DFT results

GFN1-xTB (tight binding) gives a neutral Ge monovacancy (VGe) (next to 3 Ge and 1 Si) in Ge3Si2C (P3m1) (24-site supercell) an average DOS within approximately ±0.4 eV of the Fermi level of 0.273 states/eV per atom. PBE predicts that BaSr2Ti3O9 (P-3m1) has a cell parameter a of 5.614 Å, a unit cell dimension c of 6.870 Å, a ρ of 5.314 g/cm^3, a mean nearest-neighbour (NN) spacing of 2.143 Å and an average distance between Ti and its 6 nearest neighbours of 1.984 Å. CHGNet 0.3.0 (machine-learned potential) gives L12 Fe3Ni (Pm-3m) an atomic volume of 11.5 Å³ per atom. PBEsol predicts that the (11-20) surface of In2AlP2As (P3m1) (d_slab = 8.3 Å) has an electron affinity (EA) of 4.00 eV.